compound, symmetry, case, theory, remark, result
InHf2C MAX phase (0001) surface, "P63/mmc, no. 194", -, r²SCAN, "on the Hf side of (0001), next to Hf", "adsorption energy ΔE_ads of H2O dissociated into neighboring fragments, calculated with r2SCAN -3.80 eV"
orthorhombic CaN6, "Fddd, no. 70", -, derived from a search for surface states (r2SCAN), -, fraction of the bulk semilocal band gap retained at the surface 95 %
trigonal Nb2ZnSr3O9 (01-12) surface, "P-3m1, no. 164", -, r²SCAN, -, surface energy γ 1.0 J/m^2
galena (PbS), -, P interstitial, "the study of a defect (r2SCAN+rVV10, against HSE06's band edges)", -, defect formation energy at mid-gap under the most favorable growth conditions 2.66 eV; energy to form the interstitial from its elemental reservoir at a mid-gap Fermi level 2.66 eV
tetragonal InHg2CuS4 (001) surface, "I-42m, no. 121", slab: large, the study of adsorption in HSE06+D4 (starting from r2SCAN's structures), -, E_ads(H) from HSE06+D4 1.16 eV
Cu5Au7, P4/mmm, (106) surface, r²SCAN, -, surface energy γ 1.1 J/m^2
scheelite-type TcKO4 (001) surface, -, -, r2SCAN+rVV10, about 1.1 eV less on a face of like energy, electron affinity at the semilocal level 4.27 eV; depth of the valence band maximum below the vacuum level in semilocal DFT 7.93 eV
orthorhombic InZnIr (001) surface, "Pmmm, no. 47", -, r²SCAN, -, surface energy γ 1.2 J/m^2
orthorhombic BiSnPd2, "Pmmn, no. 59", -, r2SCAN+rVV10, -, mean atomic volume 21 Å³/atom
DyFe6Ge6, Cmcm, -, r²SCAN, 4f levels left out, computed band gap E_g 0.0 eV
Hf4ZrN6, Cmcm, -, r²SCAN, -, magnetic moment per atom 0.0 μB per atom
tetragonal Ga2Zr2Mg, "P4/mbm, no. 127", -, r²SCAN, -, bulk modulus 105 GPa